Simulation summary

- HF adsorbed on hydroxylated monoclinic HfO2(001), with 7.6 bridging OH per nm², coverage 0.95 per nm², intact: RPA@PBEsol//r²SCAN+rVV10 (remark: not checked against measurements; at best metastable, as a reacted form is lower in r2SCAN+rVV10) E_ads (negative for stable adsorption) -0.54 eV
- In-Ga-Zn oxide (amorphous, 5:1:3 metal atomic ratio), In atom (bonded to 5 O; to 6 O without the defect; 2.56 Å from the defect) at an O vacancy holding two H (charge +2; as one H on metal and a hydroxyl; the missing O was bonded to 3 In and 1 Zn; nearest metals In at 2.0 Å, In at 2.5 Å, In at 2.6 Å, Zn at 2.6 Å and In at 3.6 Å): HSE06 on r²SCAN geometries (remark: such values missed their lab check, which had only other elements; a learned potential made the glass) quadrupole coupling constant C_Q of ¹¹⁵In -102 MHz